Computed values

compound; space group; system; theory; remark; result
Mg7S5Se2; R-3m, #166; -; MACE-MPA-0 (machine-learned potential); -; V/N 18.6 Å³/atom
As; Imma; -; LDA; -; density of electronic states g(E) within roughly 0.4 eV on either side of the Fermi level 0.134 states/eV per atom
Nb2Ir3 intermetallic; I4/mmm, #139; -; PET-OMat-S (machine-learned potential); -; V/N 16.4 Å³/atom
Mg3HgZnS5; R3m; -; vdW-DF-C09; -; calculated bandgap energy 1.32 eV
BaAs (barium arsenide); P-6m2, #187; -; r2SCAN; doubtful; hole conductivity effective mass (directional harmonic mean) 0.971 m_e
FeIr4 intermetallic; C2/m, #12; -; HSE06; doubtful: it includes the strain energy of another functional's geometry; formation enthalpy -0.12 eV/atom
Cd2CoHgTe4; Pmm2; -; MACE-MPA-0 (machine-learned potential); -; Debye temperature (elastic) 158.4 K
Ti7C2N5; C2/m, #12; -; MACE-MPA-0 (machine-learned potential); -; V/N 9.7 Å³/atom
Li2AlH5 (lithium aluminum hydride); P4/mmm, #123; -; PBEsol; -; V/N 9.9 Å³/atom
Sr3Pb3N2Bi2; P-3m1; at 1 GPa; mBEEF; -; V/N 27.5 Å³/atom
CH6N4O4; P2_1/c, #14; external pressure of 4 GPa; rVV10; -; calculated bandgap energy 1.91 eV
Sr2ZrTaO6 (strontium zirconium tantalum oxide); Fm-3m, #225; -; HSE06; -; V/N 13.6 Å³/atom